* Ru(0001), with a quarter layer of O in hcp hollows (2×2), surface Ru atom (bonded to 9 Ru, and to Cl of the adsorbate; 1.2 Å below the adsorbate-free surface's top heavy atom) beside intact adsorbed SiCl4, coverage 0.99 per nm²: r²SCAN ΔSCF on r²SCAN+rVV10 geometries (remark: its lab check passed, but had no case like this; at best metastable, as a reacted form is lower) ruthenium 3d5/2 electron binding energy below the Fermi level after calibration against a single experimental peak 279.57 eV, Ru 3d5/2 binding energy shift relative to the substrate peak -0.43 eV, initial-state component of the Ru 3d5/2 binding energy shift with respect to the substrate line -0.39 eV, final-state component of the Ru 3d5/2 CLS (referenced to the substrate line) -0.04 eV